DFT results

EAM (force field) predicts that MoNi5 [P-62m] has a mean atomic volume of 11.6 Å³/atom.
HSE06+D3 predicts that Al3InBr12 [C2] has an average nearest-neighbor distance around In (CN = 6) of 2.672 Å and an average nearest-neighbor distance around Al (CN = 6) of 2.502 Å.
r2SCAN meta-GGA gives Ti2TaMo6 [C2/m, No. 12] a mean atomic volume of 15.9 Å³/atom.
SevenNet-l3i5 (machine-learned potential) predicts that a neutral Pt vacancy (site 2 of 2) in Y4RuPt3 [P4/mmm] (32-atom cell, from the pure elements) has an E_f of 1.82 eV.
DFT (PBEsol) gives the Ir_Co defect (next to 8 Co and 4 Cr) in CrCo3 [P4/mmm, No. 123] (1 in 24) an electronic DOS in a window of about ±0.4 eV centered on the Fermi energy of 1.376 states/eV per atom, an electron spin polarization in an energy window around E_F of -16.94 % and a max. atomic spin moment m_s of 1.502 μB.
HSE06 hybrid DFT gives the neutral O_i defect in BaRu2BP [I4mm, No. 107] (25-atom cell) an electronic DOS in a window of about ±0.4 eV centered on the Fermi energy of 0.202 states/eV per atom.
r2SCAN+SOC predicts that IrPt [P4/nmm, No. 129] (remark: doubtful: the average over energy may be far from the value at the Fermi level itself, and can even change the other way) has an electronic DOS in a window of about ±0.4 eV centered on the Fermi energy of 1.085 states/eV per atom.
MS1 predicts that the CuZnGaSe3 (010) surface [Cm, No. 8] (5.9 Å film) has an ionization potential (IP) of 5.13 eV.
DFT (PBEsol) predicts that the (100) surface of Zn5S3Se2 [Imm2] (7.7 Å film) has a surface energy of 0.47 J m⁻².
DFT-LDA predicts that InGaAl2B2P6 [P1, No. 1] has a theoretical E_gap of 0.72 eV.
DFT (PBEsol) gives the (010) surface of NbMoAl6 [C2/m] (7.7 Å film) an electronic DOS in a window of about ±0.2 eV centered on the Fermi energy of 0.492 states/eV per atom and a max. atomic spin moment m_s of 0.000 μB.
r2SCAN meta-GGA predicts that In2AsSb [P4/nmm, No. 129] (remark: doubtful: it includes the strain energy of another functional's geometry) has a heat of formation of -0.04 eV atom⁻¹.
HSE06 hybrid DFT gives the Li2TlAsS4 (100) surface [I-42m, No. 121] (6.6 Å film) a theoretical lowest direct band-gap energy E_dir of 3.070 eV.
PET-OMAD-S (machine-learned potential) predicts that C substituting for B in ZrCo2BSi [I4mm] (1 in 5) has a ΔE_sub of 1.16 eV.
DFT (PBEsol) predicts that the neutral V_Y defect (next to 2 As, 1 Ga and 3 Se) in Y6GaAs2Se3 [C2/m, No. 12] (36-atom cell, from the pure elements) (remark: doubtful: it relaxed to a cell whose proportions differ from the given one's by over 8%) has an E_f of 3.42 eV.
DFT (PBEsol) predicts that the neutral V_Sr defect in SrCoGe2 [R-3m, No. 166] (32-atom cell, from the pure elements) has an E_f of 2.95 eV.